Simulation summary

At the PBEsol level, Ba3Lu4O9 [No. 146] (+1.5% [1-100] uniaxial strain) (remark: without LO-TO splitting) shows a highest phonon wavenumber at q = 0 (without LO–TO splitting) of 665 1/cm.
At the HSE03 level, TiAl5 [No. 38] shows a theoretical VBM–CBM gap of 0.0 eV.